Simulation summary

Calculations on one bromine atom introduced into the amorphous WSi2 structure (avg. over cells, w/o tunneling) with RPBE + harmonic transition-state theory on rescaled r2SCAN geometries and vibrations (remark: not checked against measurements; a site's energy may be too low, if the glass itself settled; a most stable site has a host atom moved to another place, and a lower one may have been missed; mostly host atoms move at a saddle, so the prefactor is poor; leaves out a cell with no converged saddle; for H in metallic glasses such barriers are mostly above the measured ones; a learned potential made the glass; may be off by several orders of magnitude) yield a decimal logarithm of diffusivity D in m²·s⁻¹ at T = 25 °C of -68.4, a decimal logarithm of diffusivity D in m²·s⁻¹ at T = 100 °C of -56.1 and a decimal logarithm of diffusivity D in m²·s⁻¹ at T = 400 °C of -34.2. With r2SCAN + harmonic transition-state theory, we obtain for one oxygen atom introduced into the amorphous Cu50Ta50 structure (avg. over cells, w/o tunneling) (remark: not checked against measurements; the glass itself settled at a site, which makes this unsure; a most stable site has a host atom moved to another place, and a lower one may have been missed; for H in metallic glasses such barriers are mostly above the measured ones; a learned potential made the glass; may be off by several orders of magnitude) a decimal logarithm of diffusivity D in m²·s⁻¹ at T = 25 °C of -38.9, a decimal logarithm of diffusivity D in m²·s⁻¹ at T = 100 °C of -32.4 and a decimal logarithm of diffusivity D in m²·s⁻¹ at T = 400 °C of -20.9. With RPBE + harmonic transition-state theory on rescaled r2SCAN geometries and vibrations, we obtain for H_i diffusion in Nb4N3 (space group I4/mmm) (tunneling neglected, along the fastest diffusion direction, which lies in the (001) plane) (remark: not checked against measurements; a lower path may have been missed) a base-10 logarithm of the diffusivity D (m²/s) at 100 °C of -49.7, a base-10 logarithm of the diffusivity D (m²/s) at 400 °C of -29.7, a base-10 logarithm of the diffusivity D (m²/s) at 800 °C of -20.4, an Arrhenius activation energy Ea of diffusion at 400 °C of 3.31 eV and a log10 of the diffusion pre-exponential factor D0 (m²/s) at 400 °C of -4.9. With r2SCAN+rVV10 + harmonic transition-state theory on rescaled r2SCAN geometries and vibrations, we obtain for P_i diffusion in Al (space group Fm-3m) (remark: not checked against measurements; the barrier differs much at the rougher settings that chose the path; most of the impurity would be trapped at vacancies, so a measured diffusivity would be lower) a base-10 logarithm of the diffusivity D (m²/s) at 100 °C of -10.8, a base-10 logarithm of the diffusivity D (m²/s) at 400 °C of -9.5, a base-10 logarithm of the diffusivity D (m²/s) at 800 °C of -8.8, an Arrhenius activation energy Ea of diffusion at 400 °C of 0.23 eV and a log10 of the diffusion pre-exponential factor D0 (m²/s) at 400 °C of -7.7. Calculations on Br migration by the interstitial mechanism in Ru2Al3 (space group I4/mmm) (in the fastest direction, within the (001) plane) with r2SCAN+rVV10 + harmonic transition-state theory on rescaled r2SCAN geometries and vibrations (remark: not checked against measurements; the small cell strains the interstitial, raising its energy; the small cell strains the saddle, raising its energy; most of the impurity would be trapped at vacancies, so a measured diffusivity would be lower; reaching this path from the most stable site may cost more) yield a base-10 logarithm of the diffusivity D (m²/s) at 100 °C of -35.6, a base-10 logarithm of the diffusivity D (m²/s) at 400 °C of -22.4, a base-10 logarithm of the diffusivity D (m²/s) at 800 °C of -16.4, an Arrhenius activation energy Ea of diffusion at 400 °C of 2.18 eV and a log10 of the diffusion pre-exponential factor D0 (m²/s) at 400 °C of -6.1. With RPBE + harmonic transition-state theory on rescaled r2SCAN geometries and vibrations, we obtain for Cl_i diffusion in Mo2C (space group Pbcn) ([010] direction, where diffusivity is lowest) (remark: not checked against measurements; the lowest interstitial has a host atom off its site, which may take a high barrier to reach; in the undisturbed crystal it would dissolve less, bind to vacancies more strongly and perhaps move faster; the small cell strains the saddle, raising its energy; one saddle of the network is mostly a move of host atoms, with an assumed prefactor; most of the impurity would be trapped at vacancies, so a measured diffusivity would be lower; reaching this path from the most stable site may cost more) a base-10 logarithm of the diffusivity D (m²/s) at 100 °C of -36.5, a base-10 logarithm of the diffusivity D (m²/s) at 400 °C of -23.2, a base-10 logarithm of the diffusivity D (m²/s) at 800 °C of -17.0, an Arrhenius activation energy Ea of diffusion at 400 °C of 2.21 eV and a log10 of the diffusion pre-exponential factor D0 (m²/s) at 400 °C of -6.6. With RPBE + harmonic transition-state theory on rescaled r2SCAN geometries and vibrations, we obtain for P_i diffusion in VSi2 (space group P6222) (via kick-out of Si by P, along the fastest diffusion direction, [001]) (remark: not checked against measurements; one saddle of the network is mostly a move of host atoms, with an assumed prefactor; a lower path may have been missed; most of the impurity would be trapped at vacancies, so a measured diffusivity would be lower) a base-10 logarithm of the diffusivity D (m²/s) at 100 °C of -22.6, a base-10 logarithm of the diffusivity D (m²/s) at 400 °C of -15.1, a base-10 logarithm of the diffusivity D (m²/s) at 800 °C of -11.8, an Arrhenius activation energy Ea of diffusion at 400 °C of 1.23 eV and a log10 of the diffusion pre-exponential factor D0 (m²/s) at 400 °C of -6.0. With RPBE + harmonic transition-state theory on rescaled r2SCAN geometries and vibrations, we obtain for Br_i diffusion in AlRu (space group Pm-3m) (remark: not checked against measurements; the small cell strains the interstitial, raising its energy; the small cell strains the saddle, raising its energy; most of the impurity would be trapped at vacancies, so a measured diffusivity would be lower) a base-10 logarithm of the diffusivity D (m²/s) at 100 °C of -18.0, a base-10 logarithm of the diffusivity D (m²/s) at 400 °C of -12.6, a base-10 logarithm of the diffusivity D (m²/s) at 800 °C of -10.2, an Arrhenius activation energy Ea of diffusion at 400 °C of 0.88 eV and a log10 of the diffusion pre-exponential factor D0 (m²/s) at 400 °C of -6.0. Calculations on an extra F atom in amorphous Ta75Si25 (mean over cells, no tunneling) with PBEsol + harmonic transition-state theory on rescaled r2SCAN geometries and vibrations (remark: not checked against measurements; a most stable site has a host atom moved to another place, and a lower one may have been missed; for H in metallic glasses such barriers are mostly above the measured ones; a learned potential made the glass; may be off by several orders of magnitude) yield a decimal logarithm of diffusivity D in m²·s⁻¹ at T = 25 °C of -32.5, a decimal logarithm of diffusivity D in m²·s⁻¹ at T = 100 °C of -27.3 and a decimal logarithm of diffusivity D in m²·s⁻¹ at T = 400 °C of -18.1. With PBEsol + harmonic transition-state theory on rescaled r2SCAN geometries and vibrations, we obtain for one oxygen atom introduced into the amorphous Ta50C25N25 structure (avg. over cells, w/o tunneling) (remark: not checked against measurements; a saddle's energy may be too low, if the glass itself settled; a most stable site has a host atom moved to another place, and a lower one may have been missed; mostly host atoms move at a saddle, so the prefactor is poor; for H in metallic glasses such barriers are mostly above the measured ones; a learned potential made the glass; may be off by several orders of magnitude) a decimal logarithm of diffusivity D in m²·s⁻¹ at T = 25 °C of -50.6, a decimal logarithm of diffusivity D in m²·s⁻¹ at T = 100 °C of -41.8 and a decimal logarithm of diffusivity D in m²·s⁻¹ at T = 400 °C of -26.1. Calculations on one fluorine atom introduced into the amorphous TaC structure (avg. over cells, w/o tunneling) with RPBE + harmonic transition-state theory on rescaled r2SCAN geometries and vibrations (remark: not checked against measurements; a site's energy may be too low, if the glass itself settled; a most stable site has a host atom moved to another place, and a lower one may have been missed; an unconverged hop may be higher; leaves out a cell with no converged saddle; for H in metallic glasses such barriers are mostly above the measured ones; a learned potential made the glass; may be off by several orders of magnitude) yield a decimal logarithm of diffusivity D in m²·s⁻¹ at T = 25 °C of -59.8, a decimal logarithm of diffusivity D in m²·s⁻¹ at T = 100 °C of -49.2 and a decimal logarithm of diffusivity D in m²·s⁻¹ at T = 400 °C of -30.3. With r2SCAN + harmonic transition-state theory, we obtain for Ar_i diffusion in Ti2N (space group P42/mnm) (∥ [001], fastest axis) (remark: not checked against measurements; one saddle of the network is mostly a move of host atoms, with an assumed prefactor; in at least one functional the barrier is too small to resolve; rough, as the barrier is comparable to kT) a base-10 logarithm of the diffusivity D (m²/s) at 100 °C of -7.6, a base-10 logarithm of the diffusivity D (m²/s) at 400 °C of -7.5, a base-10 logarithm of the diffusivity D (m²/s) at 800 °C of -7.5, an Arrhenius activation energy Ea of diffusion at 400 °C of 0.02 eV and a log10 of the diffusion pre-exponential factor D0 (m²/s) at 400 °C of -7.4. Calculations on He_i diffusion in AlTiN2 (space group I41/amd) (∥ [001], fastest axis) with r2SCAN+rVV10 + harmonic transition-state theory on rescaled r2SCAN geometries and vibrations (remark: not checked against measurements; most of the impurity would be trapped at vacancies, so a measured diffusivity would be lower) yield a base-10 logarithm of the diffusivity D (m²/s) at 100 °C of -10.0, a base-10 logarithm of the diffusivity D (m²/s) at 400 °C of -8.5, a base-10 logarithm of the diffusivity D (m²/s) at 800 °C of -7.8, an Arrhenius activation energy Ea of diffusion at 400 °C of 0.25 eV and a log10 of the diffusion pre-exponential factor D0 (m²/s) at 400 °C of -6.7. With RPBE + harmonic transition-state theory on rescaled r2SCAN geometries and vibrations, we obtain for O_i diffusion in ZrC (space group Fm-3m) (in its equilibrium configuration O kicks out a host C atom and occupies its site) (remark: not checked against measurements; most of the impurity would be trapped at vacancies, so a measured diffusivity would be lower; reaching this path from the most stable site may cost more) a base-10 logarithm of the diffusivity D (m²/s) at 100 °C of -37.5, a base-10 logarithm of the diffusivity D (m²/s) at 400 °C of -24.2, a base-10 logarithm of the diffusivity D (m²/s) at 800 °C of -18.0, an Arrhenius activation energy Ea of diffusion at 400 °C of 2.21 eV and a log10 of the diffusion pre-exponential factor D0 (m²/s) at 400 °C of -7.7. With PBEsol + harmonic transition-state theory on rescaled r2SCAN geometries and vibrations, we obtain for C_i diffusion in MoP (space group P-6m2) ([001] direction, where diffusivity is lowest) (remark: not checked against measurements; most of the impurity would be trapped at vacancies, so a measured diffusivity would be lower) a base-10 logarithm of the diffusivity D (m²/s) at 100 °C of -32.2, a base-10 logarithm of the diffusivity D (m²/s) at 400 °C of -20.4, a base-10 logarithm of the diffusivity D (m²/s) at 800 °C of -14.9, an Arrhenius activation energy Ea of diffusion at 400 °C of 1.96 eV and a log10 of the diffusion pre-exponential factor D0 (m²/s) at 400 °C of -5.7. Calculations on He_i diffusion in Ta2N (space group P-31m) (highest-D direction, (001) in-plane) with RPBE + harmonic transition-state theory on rescaled r2SCAN geometries and vibrations (remark: not checked against measurements; most of the impurity would be trapped at vacancies, so a measured diffusivity would be lower; reaching this path from the most stable site may cost more) yield a base-10 logarithm of the diffusivity D (m²/s) at 100 °C of -9.4, a base-10 logarithm of the diffusivity D (m²/s) at 400 °C of -8.3, a base-10 logarithm of the diffusivity D (m²/s) at 800 °C of -7.8, an Arrhenius activation energy Ea of diffusion at 400 °C of 0.18 eV and a log10 of the diffusion pre-exponential factor D0 (m²/s) at 400 °C of -6.9.